Simulation summary

* Cu2HgSiSe4 (I-42m): LDA volume per atom 21.5 Å³/atom
* CuZnS2O8 (C2/m), biaxially strained by +0.75% in the (001) plane: HSE06 volume per atom 11.5 Å³/atom
* Al2B2PAs3 (Cm): r²SCAN volume per atom 17.5 Å³/atom
* MgCuSTe (P4/mmm): PET-OMat-S (machine-learned potential) volume per atom 20.2 Å³/atom